DFT results

Q: What does HSE06 give for an O vacancy near the interface of amorphous Y2O3 on amorphous SiO2 (2.7 Å into the amorphous Y2O3 from interface 1, at a site bonded to 4 Y) (remark: one site in one model; shallow levels aren't counted; the defect moves or rebonds away from this site; a lower structure may be missing)?
A: The stable charge state at the VBM of amorphous Y₂O₃ is 2 e and the equilibrium charge state at EF = EC in a-Y₂O₃ is -2 e.